First-principles data

According to r2SCAN with HSE06 band edges + a hydrogenic model with r2SCAN's band mass, tellurium incorporated on the silicon sublattice in hexagonal moly disilicide (optimal growth conditions for doping, Te at -0.28 eV and Si at -0.49 eV on a chemical-potential scale where the pure elements are 0) (remark: an unsure finite-size correction; not checked against measurements) has a defect formation energy of the +1 charge state for EF at the valence band edge of 4.17 eV and a defect formation energy of the 0 charge state for EF at the valence band edge of 4.71 eV.
According to r2SCAN with HSE06 band edges, silicon incorporated on the oxygen sublattice in cuprite red copper oxide (optimal growth conditions for doping, Si at -5.92 eV and O at -1.57 eV on a chemical-potential scale where the pure elements are 0) (remark: not checked against measurements) has a defect formation energy of the +2 charge state for EF at the valence band edge of 7.11 eV, a defect formation energy of the +1 charge state for EF at the valence band edge of 7.33 eV, a defect formation energy of the 0 charge state for EF at the valence band edge of 7.96 eV, a defect formation energy of the -1 charge state for EF at the valence band edge of 9.51 eV, a defect formation energy of the -2 charge state for EF at the valence band edge of 11.30 eV and a defect formation energy at mid-gap of 7.96 eV.
According to r2SCAN with HSE06 band edges, Cr on Al's site in ScAl7N8 [Cm] (an ordered alloy, on the 2a site with 4 N neighbours at a mean 1.91 Å, in the growth that favours it most, with chemical potentials relative to the elements of 0 eV for Cr and -1.46 eV for Al) (remark: the host itself is unstable; the chemical potentials are unsure; not checked against measurements) has a defect formation energy of the +2 charge state for EF at the valence band edge of -2.29 eV, a defect formation energy of the +1 charge state for EF at the valence band edge of -1.28 eV, a defect formation energy of the 0 charge state for EF at the valence band edge of 1.48 eV, a defect formation energy of the -1 charge state for EF at the valence band edge of 5.14 eV, a defect formation energy of the -2 charge state for EF at the valence band edge of 9.86 eV and a defect formation energy at mid-gap of 1.39 eV.
According to r2SCAN with HSE06 band edges, indium incorporated on the aluminum sublattice in magnesium aluminium oxide spinel [Fd-3m, No. 227] (optimal growth conditions for doping, In at -0.02 eV and Al at -3.81 eV on a chemical-potential scale where the pure elements are 0) (remark: not checked against measurements) has a defect formation energy of the 0 charge state for EF at the valence band edge of 0.89 eV, a defect formation energy of the -1 charge state for EF at the valence band edge of 7.95 eV, a defect formation energy of the -2 charge state for EF at the valence band edge of 14.39 eV and a defect formation energy at mid-gap of 0.89 eV.
At the r2SCAN with HSE06 band edges level, tin incorporated on the tantalum sublattice in B-ditantalum pentoxide [C2/c, No. 15] (optimal growth conditions for doping, Sn at -3.41 eV and Ta at -8.07 eV on a chemical-potential scale where the pure elements are 0) (remark: not checked against measurements) shows a defect formation energy of the 0 charge state for EF at the valence band edge of 2.19 eV, a defect formation energy of the -1 charge state for EF at the valence band edge of 3.12 eV and a defect formation energy at mid-gap of 0.75 eV.
At the r2SCAN with HSE06 band edges + a hydrogenic model with r2SCAN's band mass level, Sn on B's site in zinc-blende BP [F-43m] (in the growth that favours it most, with chemical potentials relative to the elements of 0 eV for Sn and -0.86 eV for B) (remark: not converged with the cell's size; not checked against measurements) shows a defect formation energy of the 0 charge state for EF at the valence band edge of 5.04 eV.
At the r2SCAN with HSE06 band edges level, phosphorus incorporated on the oxygen sublattice in ordered Hf0.5Zr0.5O2 [P-1, No. 2] (at the 2i position of the ordered alloy, a site surrounded by 1 Hf, 2 Zr and 1 O atoms at 2.20 Å on average, under growth where the defect forms most readily, with P and O chemical potentials of 0 and -3.99 eV relative to their elemental values) (remark: an unsure finite-size correction; not checked against measurements) shows a defect formation energy of the +5 charge state for EF at the valence band edge of -9.88 eV and a defect formation energy of the +4 charge state for EF at the valence band edge of -6.77 eV.
According to r2SCAN with HSE06 band edges, Br on Si's site in FeSi-type RuSi [P213] (in the growth that favours it most, with chemical potentials relative to the elements of -1.08 eV for Br and -1.32 eV for Si) (remark: an unsure finite-size correction; the defect may not keep this charge in a larger cell; not checked against measurements) has a defect formation energy of the +3 charge state for EF at the valence band edge of 4.92 eV.
According to r2SCAN with HSE06 band edges + a polaron self-interaction correction, gallium incorporated on the silicon sublattice in α-quartz silicon(IV) oxide (optimal growth conditions for doping, Ga at -3.57 eV and Si at -6.86 eV on a chemical-potential scale where the pure elements are 0) (remark: not converged with the cell's size; not checked against measurements) has a defect formation energy of the 0 charge state for EF at the valence band edge of 2.00 eV.
According to HSE06, titanium at an interstitial site in zirconium(IV) oxide [Pca2_1, No. 29] (using elemental reference phases for the atomic chemical potentials) (remark: a lower state may be missing; a hybrid suits this metal reservoir poorly; not checked against measurements) has a defect formation energy of the 0 charge state for EF at the valence band edge of 3.32 eV.
According to r2SCAN with HSE06 band edges, carbon incorporated on the nitrogen sublattice in Al7BN8 [Cm, No. 8] (chemically ordered alloy, host site 2a with 1 B/3 Al coordination, d_avg = 1.83 Å, in the growth limit that most favors the defect, μ_C = 0 eV and μ_N = -2.59 eV vs. the elements) (remark: the host itself is unstable; the chemical potentials are unsure; an unsure finite-size correction; not checked against measurements) has a defect formation energy of the +3 charge state for EF at the valence band edge of -1.20 eV.
According to r2SCAN+rVV10 with HSE06 band edges, interstitial N in zinc-blende InP [F-43m] (in the growth that favours it most, with chemical potentials relative to the elements of -1.03 eV for N) (remark: a lower state may be missing; not checked against measurements) has a defect formation energy of the +1 charge state for EF at the valence band edge of 2.99 eV, a defect formation energy of the 0 charge state for EF at the valence band edge of 3.49 eV and a defect formation energy at mid-gap of 3.49 eV.